Computed values

Formula  Space group  System  Method  Remark  Result
WHfS<sub>2</sub>Te<sub>2</sub>  P-3m1, No. 164  -  r2SCAN+D3(BJ)  -  volume 22.2 Å³/atom
WVO<sub>4</sub>  I4<sub>1</sub>md, No. 109  +3% uniaxial strain parallel to [100]  r²SCAN  -  lattice constant c 5.554 Å; density 7.764 g/cm³; mean distance to the nearest neighbour 1.943 Å; shortest distance from V to its first shell of neighbours 1.873 Å; longest distance from V to its first shell of neighbours 2.174 Å; mean transverse strain -0.606 %
IrPtCo<sub>6</sub>Si<sub>4</sub>  Pm, No. 6  -  mBEEF  -  density of states within about 0.4 eV of the Fermi level 0.526 states/eV per atom; spin polarisation near the Fermi level -11.39 %; largest spin moment on one atom 1.197 μB
Cd<sub>3</sub>Hg<sub>2</sub>S<sub>4</sub>Se  I-4m2, No. 119  -  revTPSS  doubtful: the gap is so narrow that the bands may be inverted  hole mass (harmonic mean over directions) 0.133 m_e